BaZn$_2$Sn$_2$ (space group P4/nmm), (001) plane strained biaxially by -1%; PBE+D3(BJ); calculated band gap 0.00 eV
manganous iodide (MnI$_2$), freestanding sheet; HSE06 (remark: not the ground state); calculated band gap 3.11 eV
Al$_6$Se$_5$S, freestanding sheet, biaxial strain ε$_∥$ = +1%; HSEsol; calculated band gap 2.69 eV
θ-tantalum(III) nitride, (0001) plane strained biaxially by +1.2%; GGA-PBE; calculated band gap 0.00 eV [expt.: unstrained TaN (ε, hexagonal B35): band gap 0 eV (a metal, no gap)]
rutile GeO2 (space group P42/mnm); GW (G0W0 from PBE); calculated band gap 3.64 eV [expt.: band gap 4.68 eV (rutile)]
Ta5C6 (space group P63/mcm); GGA-PBE; calculated band gap 0.00 eV
cubic CsSnBr3 (space group Pm-3m); HSE06; calculated band gap 0.93 eV
phenacite-type trigermanium tetranitride; PBE+D3; calculated band gap 2.16 eV
SnSe2, sheet, +2.4% biaxial strain in its plane; revPBE; calculated band gap 0.93 eV
In4P2AsSb (space group P-42m); PBE0; calculated band gap 0.95 eV
AgGaOS (space group P3m1); PW91; calculated band gap 0.00 eV
Hf$_2$Zr$_4$C$_3$N$_3$ (space group C2/m), (100) plane strained biaxially by -1.2%; GGA-PBE; calculated band gap 0.00 eV
NaLaZr$_2$O$_6$ (space group I-42m); mBJ; calculated band gap 4.11 eV
lithium aluminium oxide (LiAlO$_2$) (space group Cmmm); HSE06@PBE; calculated band gap 5.74 eV
tetragonal CuMnAs, (001) plane strained biaxially by +3%; LDA; calculated band gap 0.00 eV
SiGe (space group P3m1), external pressure of 1 GPa; HSE06; calculated band gap 1.06 eV [expt.: Si0.5Ge0.5 (alloy, amorphous): optical gap 1.43 eV (film, hydrogenated a-Si,Ge:H, about 50 at.% Ge, magnetron sputtered, Tauc plot)]